crystal & method & remark & E_seg relative to the same defect in bulk NiSi (negative = bound) [eV] \\
\hline
diffusion of the pair of substitutional Al and a vacancy on Si sites along the (011) twin boundary in MnP-type NiSi & r2SCAN & not checked against measurements & -0.28 \\